Calculated properties

We ran PET-OMat-S (machine-learned potential) on Si-site Zn (5-fold site) in ZrNi2Si3 (C2/m) (1/24 substitution) and found that its ΔE_sub is 1.90 eV. When La substituting for V (site 3 of 3) in V5S8 (C2/m) (1 in 10) is calculated with r2SCAN meta-GGA, the ΔE_sub is -1.46 eV.